First-principles data

When the NbSi2(10-12) surface reaction Nb(CH3)3Cl2* → Nb(CH2)(CH3)2Cl2* + H* (Si-terminated slab, 13.7 at./nm² of preadsorbed Si) (cell cross-section 1.53 nm^2) is calculated with r²SCAN+rVV10//rev-vdW-DF2 (remark: the same calculation in rev-vdW-DF2 missed its lab check on clean surfaces' barriers; an adsorbed state may be short-lived; a ligand has nearly left the adsorbed molecule; the layer has a lower arrangement that the search missed), the E_a from the adsorbed reactant is 1.47 eV. We ran HSE06+rVV10 on r²SCAN+rVV10 geometries on one Hf atom on defect-free freestanding single-layer 1T-PtS2 (remark: the same calculation in r2SCAN+rVV10 missed its lab check; at its deepest site the atom has taken the place of one Pt, which it pushed off) and found that its binding energy at the most stable site, relative to the free atom (positive = bound) is 8.36 eV. When a Zn atom (with a share of the trapped electrons; neighbours O at 1.89, 2.02 and 2.09 Å; nearest metal In at 2.63 Å; 2.06 Å from the defect) at an O vacancy with one H 2.0 Å away (charge -1; as H on metal; the missing O was bonded to 1 In and 3 Zn; the metals nearest to the vacant site are In at 1.6 Å, Zn at 1.9 Å, Zn at 2.1 Å, Zn at 2.6 Å and Zn at 3.3 Å) in amorphous In-Zn oxide (In:Zn = 1:1) is calculated with r²SCAN ΔSCF (remark: not checked against measurements; a learned potential made the glass; it may ionize in a larger cell; metals trap two of the electrons, and in HSE06 such forms are almost never as stable as charge +1; without the cell's charged background, about 0.2 eV higher per unit of positive charge), the XPS chemical shift ΔE_b of the Zn 2p level relative to its mean in the defect-free film is -0.30 eV. We ran ωB97M-V//ωB97X-D3(BJ) on the gas-phase dissociative electron attachment e⁻ + MgCp(SiH3) → MgCp⁻ + SiH3 (remark: not checked against measurements) and found that its thermochemical threshold at 0 K is 1.69 eV. When the reaction NH2(g) + H* → NH3(g) (abstraction by a radical) at a surface N adatom on H-terminated InN(0001)-(2×2) with N adatoms (periodic surface cell, 1.30 nm²) is calculated with transition-state theory on rev-vdW-DF2//r²SCAN+rVV10 (remark: r2SCAN+rVV10 missed its lab check on barriers; the products lie above the transition state; the surface has already gained unpaired spins), the common logarithm of the rate constant in s⁻¹ for the adsorbed reactant to cross the barrier at 400 °C is 10.7, the common logarithm of the rate constant in s⁻¹ for the adsorbed reactant to cross the barrier at 550 °C is 11.2 and the common logarithm of the rate constant in s⁻¹ for the adsorbed reactant to cross the barrier at 700 °C is 11.6. When RuO4 adsorbed on chlorinated rutile TiO2(110), with 2.6 terminal Cl and 2.6 bridging Cl per nm² (coverage 0.87 per nm², intact) is calculated with r²SCAN+rVV10, the net QTAIM charge of the adsorbate is -0.09 e and the adsorption-induced vacuum level shift is -0.38 eV. When an O atom (bonded to 1 In and 3 Zn; 3.47 Å from the defect) at an O vacancy (charge 0; the missing O was bonded to 1 Ga and 3 Zn; nearest metals Zn at 1.5 Å, Ga at 1.6 Å, Zn at 2.0 Å, Zn at 2.7 Å and Zn at 3.5 Å) in amorphous In-Ga-Zn-O (In:Ga:Zn = 1:3:6) is calculated with r2SCAN meta-GGA (remark: not checked against measurements; a learned potential made the glass; with the core hole its sign may differ), the initial-state O 1s binding energy relative to the average for oxygen in the defect-free film is -0.06 eV and the ΔE_B(O 1s, initial state) with respect to the same site in the defect-free cell is -0.05 eV. When the reaction Cu* + Cl* + PMe3(g) → Cu vacancy + CuCl(PMe3)(g) at a top Cu atom (originally bonded to 3 Cl) on CuCl(110) (1.60 nm^2 surface supercell) is calculated with ωB97M-V//r²SCAN+rVV10 (remark: not checked against measurements; the whole slab distorted, so it may not be the real surface), the ΔE_overall per atom removed is 0.52 eV. We ran DFT (PBEsol) on the band of the antisymmetric Ga-C stretch of CH3 bonded to Ga (one mode per cell) at the reacting site after the step GaMe3 → GaMe2* + Me* on pristine Ir(111) (supercell cross-section 1.0 nm²) (remark: not checked against measurements; the product may have lower forms) and found that its surface-normal component of the infrared intensity per cell is 0.2 km/mol. When a free-standing HfO2 slab (parent phase: polar orthorhombic Pca21, orientation: (101), cation layers: 8) (c-axis polarization, NH-for-O substitution on both sides of the slab (1 per side, cell area 36 Å²)) is calculated with r²SCAN+rVV10 (remark: not checked against measurements; the bare film is only metastable; it may have no barrier to the lower form; sensitive to the arrangement of H; only metastable), the Δ(E_vac − E_VBM) relative to the bare film (bulk VBM, mean of the two faces) is -0.51 eV. We ran ωB97M-V/C-PCM//B3LYP-D4 on the aqueous scission of the silicon–nitrogen bond in SiF3-NHCH3 (a molecular model for SiCN) by HF in the presence of H3O⁺ (1 M pre-complexed etchant, +3 explicit H2O, associative route) (remark: this method missed its lab check; no saddle was found, so a constrained structure stands in for it; in ωB97M-V/SMD it lies below a neighboring minimum, so is no barrier from that side) and found that its relative Gibbs energy of TS1 (Si-O formation, 25 °C, separated reactants taken as zero) is 25.8 kJ mol⁻¹. When the band of the antisymmetric Ge-H stretch of GeH3 bonded to Ge (mixed with the antisymmetric Ge-H stretch of GeH3 bonded to Si; 2 modes per cell) at the reacting site after the step Ge2H6(g) → GeH3* + GeH3* (at the two atoms of one dimer (bare Si and bare Ge)) on otherwise hydrogen-saturated 2×1 silicon (001) surface (supercell cross-section 2.4 nm²) is calculated with DFT (PBEsol) (remark: not checked against measurements; the product may have lower forms; rough, from few k-points), the infrared intensity per cell, sum of the two in-plane polarizations is 250 km/mol. We ran RPBE//rev-vdW-DF2 on bond scission in Mo(PF3)6* to give Mo(PF3)5* and PF3* on Mo(110) with a pre-existing NH adlayer of density 6.8 nm⁻² (cell cross-section 1.75 nm^2) (remark: only an estimate, as no saddle converged; the clean surface's value is doubtful) and found that its transition-state energy relative to that on the clean surface, both referenced to the gas phase is -0.46 eV. When Ge-Ge bond cleavage in Ge(GeH3)(OH)2-GeH3 (a cluster model of germanium) by HF2⁻ in aqueous solution (4 added explicit waters, c(etchant) = 1 mol/L, along the associative path) is calculated with ωB97M-V/C-PCM//B3LYP-D4 (remark: this method missed its lab check; the change with temperature is unreliable; ωB97M-V's barriers for Ge and SiGe are far above those from measured etch rates), the log10 of the reaction rate per bond in 1/s from the Eyring equation at 80 °C with 1 M etchant is -5.4. When CH3CH2I(ads) → C2H5(ads) + I(ads) on MeCp-covered Rh(111) (1.9 MeCp/nm²) (cell cross-section 1.57 nm^2) is calculated with rev-vdW-DF2, the length of the breaking C-I bond in the transition state is 2.85 Å, the magnitude of the TS imaginary frequency with the slab atoms held fixed is 284 cm-1, the Bader charge on the adsorbate in the transition state (net) is -0.05 e and the ΔE_ZPE‡ for the forward reaction is -0.08 eV. When the decomposition step of surface-bound cyclic C(CH2CH3)(SiCl)CHCHCHCH to cyclic C(CH2CH3)(Si)CHCHCHCH plus adsorbed Cl on Co/Si-terminated CoSi2(110) is calculated with r²SCAN+rVV10//rev-vdW-DF2 (remark: the same calculation in rev-vdW-DF2 missed its lab check), the E_a from the adsorbed reactant is 0.56 eV. We ran r2SCAN meta-GGA on an O atom (bonded to 2 In and 1 Zn; to 3 In and 1 Zn without the defect; 3.59 Å from the defect) at interstitial H (charge -1; as a hydroxyl; nearest metals In at 2.5 Å, In at 2.6 Å, In at 2.7 Å, In at 2.7 Å and In at 3.0 Å) in amorphous In-Ga-Zn oxide (In:Ga:Zn = 10:1:1) (remark: such values missed their lab check; a learned potential made the glass; it may ionize in a larger cell; metals trap two of the electrons, and in HSE06 such forms are almost never as stable as charge +1; includes a lasting rearrangement of the glass) and found that its ¹⁷O quadrupolar coupling constant C_Q is 1.76 MHz and its EFG tensor asymmetry is 0.79. When vanadium on the nickel site in NiSi2 (No. 225) is calculated with RPBE on r²SCAN geometries, the V site moment, m(V) is 0.84 μ_B. We ran PBEsol ΔSCF on r²SCAN+rVV10 geometries on a surface O atom (bonded to 3 Al; 2.4 Å below the adsorbate-free surface's top heavy atom) beside reacted HfCl4 (split into Cl3Hf (on F) and Cl (on Al)) on fluorinated α-Al2O3(1-102) with 8.2 terminal F and 8.2 μ-F per square nanometre (coverage 0.82 × 10¹⁴ cm⁻²) (remark: its lab check passed, but had no case like this; the surface is metastable, as it has a lower form; other products may be lower) and found that its O 1s core ionization energy (relative to the vacuum level of the surface with no adsorbate, calibrated using one experimental peak) is 539.83 eV and its O 1s binding energy shift relative to the substrate peak is -1.15 eV. When the TiSi2(111) surface reaction SiH3N(CH3)2* → SiH2N(CH3)2* + H* (C54 structure, Si-terminated slab, 10.3 at./nm² of preadsorbed Cl) (cell cross-section 1.36 nm^2) is calculated with r²SCAN+rVV10//rev-vdW-DF2 (remark: the same calculation in rev-vdW-DF2 missed its lab check on clean surfaces' barriers; the layer has a lower arrangement that the search missed; the surface itself rearranges; counts from the reactant's rearranged layer; the top may be too high, as its layer is in a higher form than the reactant's; may include a further rebuilding of the surface), the E_a,app (from the gas-phase reactant) is 1.15 eV. When rock-salt ZnO co-doped with 4.17 at.% Na and 4.17 at.% In (cation basis) (fully relaxed Zn44Na2In2O48 supercell, one special quasi-random structure) is calculated with DFT-LDA (remark: not checked against measurements), the lattice constant a is 4.239 Å. When HCl-mediated Hf–O bond scission in the HfO2 model cluster Hf(OH)F2-OHf(OH)3 in water (3 extra explicit H2O, [preassociated etchant] = 1 M, via initial coordination of the entering group to the metal) is calculated with LC-ωPBE-D3(BJ)/SMD//B3LYP-D4 (remark: this method missed its lab check; the change with temperature is unreliable; the metal has fewer neighbors than in many solids, so may react far more easily than its film; the metal may hold too few waters; ωB97M-V's barriers on metals are below measured ones; forms with a further bridge, which can be much lower, were left out), the log10(k_Eyring/s⁻¹) per bond at 80 °C with 1 mol/L pre-associated etchant is 2.7. We ran PBEsol ΔSCF on r²SCAN geometries on the sodium-fluorine pair (Na_Sn–F_O) in alpha-SnO (charge 0, atom: Na with 1 F at 2.22 Å and 3 O at 2.27 to 2.35 Å, part of the defect) (remark: such values missed their lab check, which had only other elements) and found that its Na 1s core-level shift with respect to Na_Sn in the -1 charge state is 0.36 eV. When the etch step (*Ge)(*GeH)2GeBr + H2O(g) → (*Ge)(*GeH)GeBr(OH) + *GeH2 (H2O breaking the Ge-Ge chain bond) on H-Ge(110) surface with each top Ge atom singly terminated (supercell cross-section 1.36 nm²) is calculated with HSE06-D3(BJ)//r²SCAN+rVV10 (remark: not checked against measurements), the E_ads of the reactant (negative if bound) is -0.21 eV and the ΔE (separated reactants → product) is 1.43 eV. We ran r2SCAN meta-GGA on an O atom (bonded to 4 In at 2.13 to 2.23 Å) in amorphous In-Ga oxide (In:Ga = 2:1) (defect-free, quenched sample 8) (remark: such values missed their lab check; a learned potential made the glass) and found that its ¹⁷O quadrupolar coupling constant C_Q is -1.55 MHz and its EFG tensor asymmetry is 0.88. We ran ωB97M-V/SMD//B3LYP-D4 on Si–C bond oxidation by H2O2 in aqueous solution for the Si(OSiH3)(OH)2-CH3 cluster model of low-k organosilicate glass (microsolvated by 3 additional H2O, c(etchant) = 1 mol/L, oxidation in multiple steps) (remark: this method missed its lab check; probably too high, as this functional overestimates saddles with a long O-O bond) and found that its largest free energy barrier at 25 °C measured from the reactants or any preceding minimum is 170.5 kJ mol⁻¹, its log10 of the reaction rate per bond in 1/s from the Eyring equation at 25 °C with 1 M etchant is -17.1 and its log_10 of the per-bond second-order Eyring rate constant (M⁻¹ s⁻¹) at 25 °C in the dilute limit is -17.1. We ran HSE06//r²SCAN+rVV10 on the reaction HF(g) → HF(surface, split or whole) on restructured amorphous SiO2 surface bearing OH groups following uptake of 5.5 HF per nm² (1.45 nm^2 surface supercell) (remark: not checked against measurements; a rebuilt layer, which a real surface needn't reach; one patch of a glass that a learned potential made) and found that its ΔE_r averaged over the coverage interval starting at 4.1 nm⁻² and ending at this coverage is -0.50 eV. When surface-bound atomic boron on tungsten (110) (1.8 × 10¹⁴ B atoms/cm², lowest-energy position) is calculated with rev-vdW-DF2, the B vib. freq. (fixed host, min. of 3 modes) is 247 cm-1, the frequency ν of the second stiffest of the three localized B modes with the host held fixed is 563 cm-1 and the ν_max(B) (highest of 3 modes, fixed host) is 612 cm-1. When an O atom (in C4H13N2OSn; bonded to H and Sn; donating an H bond to O) of the adsorbed product of the step O-Sn(NMe2)3* + H2O → O-Sn(NMe2)2(OH)* + HNMe2 (earlier: Sn(NMe2)4 binds at O-H and loses NMe2 as HNMe2) on OH-terminated amorphous InGaZnO4 (6.9 OH nm⁻²) (coverage 0.86 × 10¹⁴ cm⁻²) is calculated with HSE06 ΔSCF on r²SCAN+rVV10 geometries (remark: not checked against measurements; one small patch, and a learned potential made the glass; the surface is metastable, as it has a lower form; the product may have lower forms), the O 1s binding energy shift relative to O bonded to 2 H in gas-phase H2O is -4.58 eV. We ran r²SCAN-D4//ωB97X-D3(BJ) on the gas-phase dissociation Fe(chd)(CO)3 → Fe(chd)(CO)2 + CO (chd: 1,3-cyclohexadiene) (remark: not checked against measurements; a ground state's spin is unsure) and found that its dissociation energy at 0 K is 2.22 eV. We ran r2SCAN meta-GGA on erbium on the titanium site in tausonite (SrTiO3) and found that its QTAIM charge of the Er atom with the defect in the +1 charge state is 2.13 e and its QTAIM charge of the Er atom with the defect in the -1 charge state is 2.11 e. We ran HSE06 on r²SCAN geometries on a Zn atom (bonded to 4 O; 3.42 Å from the defect) at interstitial H (charge -1; as H on metal; nearest metals Ga at 1.5 Å, Zn at 2.8 Å, Zn at 2.9 Å, Ga at 3.1 Å and Ga at 3.2 Å) in Ga-Zn-O in the amorphous phase (Ga:Zn at. ratio 1:1) (remark: such values missed their lab check; a learned potential made the glass; usually not the lowest form at this charge; the sign means little, as η is near 1) and found that its electric quadrupole interaction constant C_Q(⁶⁷Zn) is -14.3 MHz.